DFT results

rhombohedral cadmium hafnium fluoride CdHfF<sub>6</sub> in R-3 / r2SCAN+U / ρ 4.99 g/cc / formation energy with respect to competing phases 22 meV atom⁻¹
CsCl-type RuTi / r²SCAN / ρ 8.58 g/cc / atomization energy per atom 6.33 eV atom⁻¹ / total DOS at the Fermi energy 0.23 per eV per atom